DFT results

HSE06 run on In6Se3S5 (space group R3m, No. 160) finished: mean density of states in a window of roughly ±0.4 eV centred on EF = 0.280 states/eV per atom
r2SCAN run on MnCu2O5 (space group C2/m, No. 12) finished: mean density of states in a window of roughly ±0.4 eV centred on EF = 0.510 states/eV per atom